Compound  Space group  Case  Theory  Remark  Average electron effective mass [m_0]  experimental value
SnSiO4  I-4  -  PBEsol  -  0.60  -
Cd₄ZnHgTe₆  Pm  uniaxial ε_[010] = +2.25%, ε⊥ = 0  r²SCAN  -  0.07  -
Sr₂HfTiO₆  Amm2  -  LDA  doubtful  1.58  -
In₂SiGeO₇  Cm  uniaxial strain ε = +0.8% along [001]  PBE  -  0.30  -
MgVAsO6  Cm  -  r²SCAN  doubtful  2.96  -
galena (PbS)  Fm-3m  -  optB88-vdW  -  0.16  electron mass = 0.16 m_e (300 K, n-type, 1-17e17 cm-3, apparent Faraday mass assuming spherical energy surfaces, Faraday rotation)
SnGe3Se4  Pm  +1.5% biaxial strain in the (001) plane, other dimensions held  LDA  -  0.36  -
CuGaW2O8  P2  -4.5% biaxial strain in the (001) plane  PBE  -  1.12  -
lithium niobite (LiNbO₂)  -  uniaxial ε_[0001] = -3.6%, ε⊥ = 0  PBEsol  -  1.47  -
GeCrTe₃  -  two-dimensional (2D) nanosheet, strained +3.6% along both in-plane axes  PBE  -  0.61  -
ScYGa₂N₄  Pm  keeping the ScInGa₂N₄ lattice  PBEsol  -  0.31  -
InB₇N₈  Amm2  under 1 GPa  rev-vdW-DF2  doubtful: the gap is so narrow that the bands may be inverted  0.56  -
WSSe  Cm  ε_biax = -1.6% in the (100) plane  GFN1-xTB (tight binding)  doubtful  0.55  -
CdHgCa₂S₄  P3m1  -  revPBE  -  0.17  -
Zn₆SSe₃Te₂  P3m1  under 1.5 GPa  PW91  -  0.10  -
Sn3Ge3N8  C2  +1% uniaxial strain along [100]  RPBE  -  0.12  -